Simulation summary

Al2Ni2Ge (No. 164)
functional: r2SCAN meta-GGA
remark: without LO-TO splitting
top zone-centre optical mode: 375 cm-1

Ba4SbBiO (No. 107)
functional: HSE06 hybrid DFT
enthalpy of formation: -1.6 eV per atom

SnTiSr2O6 (No. 87)
functional: DFT (PBEsol)
remark: doubtful: the cell and its end members may not have kept one structure
SrTiO3–SrSnO3 mixing energy (I4/mcm endmembers as reference): 4.631 meV/atom

Al4NP2As (No. 115)
functional: BEEF-vdW
calculated band gap Eg: 1.1 eV

Ti2Hf2CN2 (No. 44)
functional: HSE06 hybrid DFT
cell volume per atom: 12 A^3/atom

Ga5SbAs4 (No. 82)
functional: optB88-vdW
remark: doubtful: the gap is so narrow that the bands may be crossed or inverted
calculated band gap Eg: 0.1 eV

Ga3Rh2Ir (No. 123)
functional: DFT (PBEsol)
min. optical phonon freq. at Γ (imag. as negative): 73.48 cm-1
phonon-limited basal-plane resistivity at 300 K: 13.02 μΩ-cm
c-axis ρe-ph at 300 K: 14.81 μΩ-cm
electron-phonon interaction constant lambda: 0.227
mean free path le of conduction electrons at 300 K: 14.76 nm

Zn3Ag3Au3Zr2Hf (No. 44)
functional: DFT (PBEsol)
cell volume per atom: 17 A^3/atom

PtPdB2 (No. 119), under 4.5 GPa pressure
functional: DFT-LDA
density of states N(E) averaged over approximately EF ± 0.2 eV: 0.136 states/eV per atom

W2V (No. 139), shear strain of +3% between the [001] and [110] directions
functional: HSE06 hybrid DFT
calculated band gap Eg: 0.0 eV

PdMo2Ti3 (No. 123)
functional: r2SCAN meta-GGA
density ρ: 7.800 g cm⁻³
nearest-neighbor distance averaged over all atoms: 2.708 Å
a-axis lattice constant: 3.169 Å
lattice constant c: 9.369 Å
mean Ti-site bond distance (CN = 14): 2.912 Å

Zn4BeSSe4 (No. 160)
functional: optB86b-vdW
calculated band gap Eg: 1.6 eV